Calculated properties

SrGe2BrCl5 (Cm)
functional: HSE06 hybrid DFT
remark: doubtful: it includes the strain energy of another functional's geometry
enthalpy of mixing ΔH_mix from the C2/m end members SrGe2Br6 and SrGe2Cl6: -13.00 meV atom⁻¹

CoSnO3 (R-3)
functional: PBEsol+SOC
electronic density of states near the Fermi level (within about 0.2 eV): 0.650 states/eV per atom
highest spin magnetic moment among all atomic sites: 2.578 μ_B
max. abs. orbital moment on a single atom: 0.168 μ_B

Nb4B2SnTe (P-6m2), +1.2% [11-20] uniaxial strain
functional: r2SCAN meta-GGA
average lateral strain: -0.322 %

Cu2MnSiSe4 (I-42m)
functional: LC-ωPBE
calculated E_gap: 6.69 eV

ordered In0.75Ga0.25As0.75Sb0.25 (Pm), -0.75% [001] uniaxial strain
functional: r2SCAN meta-GGA
maximum distance from Sb to its first-shell neighbors: 2.774 Å
average lateral strain: 0.206 %

Cu2HgPbTe4 (I-42m)
functional: BEEF-vdW
electronic density of states near the Fermi level (within about 0.2 eV): 0.345 states/eV per atom

MgZnAl (I4mm)
functional: HSE12s
remark: doubtful: the k-mesh, or the interpolation on it, may be too coarse
electronic density of states near the Fermi level (within about 0.2 eV): 0.306 states/eV per atom
average Fermi velocity: 12.50 10⁵ m/s

PbTa2O6 (P4/mmm), +2.25% [001] uniaxial strain
functional: r2SCAN meta-GGA
remark: without LO-TO splitting
highest phonon wavenumber at q = 0 (without LO–TO splitting): 833 cm⁻¹